DFT results

[DD-RSH-CAM with spin-orbit coupling] Ba3NF3 [P21/m]: calculated excess of the smallest direct bandgap over the fundamental bandgap at the DD-RSH-CAM level = 0.32 eV